Computed values

formula & symmetry & system & functional & result \\
\hline
Mg₂Ni₂Si₃ & C2/m, #12 & - & rSCAN & average DOS within approximately ±0.2 eV of the Fermi level 0.280 states/eV per atom \\
Cu₃Ge & Pm-3m, #221 & - & GGA-PBEsol & average DOS within approximately ±0.2 eV of the Fermi level 0.310 states/eV per atom; ⟨vF⟩ 9.819 10⁵ m/s \\
Y₃Ir & Cmcm, #63 & - & r²SCAN & average DOS within approximately ±0.2 eV of the Fermi level 1.031 states/eV per atom \\
ordered Si₀.₅Sn₀.₅ & P-4m2, #115 & - & optB88-vdW & average DOS within approximately ±0.2 eV of the Fermi level 0.062 states/eV per atom \\
RuRhPtAl & F-43m, #216 & - & SOGGA & average DOS within approximately ±0.2 eV of the Fermi level 1.412 states/eV per atom; ⟨vF⟩ 2.163 10⁵ m/s \\
Y4PdCu2Zn & R-3m & - & BEEF-vdW & average DOS within approximately ±0.2 eV of the Fermi level 0.650 states/eV per atom \\
Sc₄SiGeSe₂ & P2/m, #10 & on the lattice of Sc4SiGeS2 & GGA-PBEsol & average DOS within approximately ±0.2 eV of the Fermi level 0.267 states/eV per atom \\
FeNiAu2 & P4mm & - & optPBE-vdW & average DOS within approximately ±0.2 eV of the Fermi level 0.815 states/eV per atom; ⟨vF⟩ 2.998 10⁵ m/s; spin polarisation near the Fermi level -62.29 %; highest spin moment of any atom 2.885 Bohr magnetons; magnetocrystalline anisotropy energy (positive for an easy axis) -0.098 meV per atom; uniaxial magnetocrystalline anisotropy constant Ku (positive for easy axis) -1.047 MJ/m³ \\